{"formula": "tungsten monocarbide", "sg": "#187", "case": "Ir impurity, chemical potentials bounded by the elemental phases or spontaneous vacancy formation, competing compounds not considered", "xc": "PBEsol on r²SCAN geometries", "remark": "the same calculation in r2SCAN missed its lab check", "equilibrium activation energy for diffusion by the W vacancy mechanism, relative to its most stable site (W-rich limit) [eV]": 10.48, "equilibrium Ea for W-vacancy-assisted diffusion from the ground-state site, C-rich [eV]": 9.98}